hexagonal GaN, complex formed by Be replacing Ga and a F interstitial, charge -1, spin 1/2, about Cs symmetry, nucleus: Be with 1 F at 1.54 Å and 3 N at 1.80 to 1.82 Å, part of the defect, 3.12 Å from the atom with the most spin; r²SCAN on HSE06 geometries; isotropic ⁹Be hyperfine coupling a 0.72 MHz; axial ⁹Be hyperfine coupling b (A∥ = a + 2b) -0.49 MHz; quadrupole coupling eQVzz/h of ⁹Be 0.80 MHz; net spin on the atom (in its Voronoi cell) 0.000 electrons
4H-SiC (P6<sub>3</sub>mc, No. 186), complex formed by Be replacing Si and Ti replacing Si, 4H polytype, charge 0, spin 1, on the hexagonal site of Si and the quasi-cubic site of Si, about Cs symmetry, nucleus: Be with 4 C at 1.79 to 2.05 Å, part of the defect, 2.04 Å from the atom with the most spin; DD-PBE0 on HSE06 geometries; isotropic ⁹Be hyperfine coupling a 3.89 MHz; axial ⁹Be hyperfine coupling b (A∥ = a + 2b) 0.68 MHz; quadrupole coupling eQVzz/h of ⁹Be -1.24 MHz; net spin on the atom (in its Voronoi cell) 0.109 electrons
α-Al<sub>2</sub>O<sub>3</sub> (R-3c, No. 167), Be replacing Al, charge +2, spin 3/2, about C3 symmetry, nucleus: Be with 3 O at 1.58 Å, part of the defect, 2.84 Å from the atom with the most spin; DFT-HSE06; isotropic ⁹Be hyperfine coupling a 0.25 MHz; axial ⁹Be hyperfine coupling b (A∥ = a + 2b) -0.18 MHz; quadrupole coupling eQVzz/h of ⁹Be 2.18 MHz; field-gradient asymmetry η 0.00; net spin on the atom (in its Voronoi cell) -0.005 electrons; net s spin on the atom (in its PAW sphere) -0.001 electrons